Y4IrNi3 in I4/mmm by SevenNet-l3i5 (machine-learned potential) → G_Hill 23.47 GPa, modulus of elasticity (Hill average) 64.76 GPa, single-crystal elastic constant C11 122.1 GPa, single-crystal elastic constant C12 79.13 GPa, single-crystal elastic constant C13 67.45 GPa, single-crystal elastic constant C33 134.3 GPa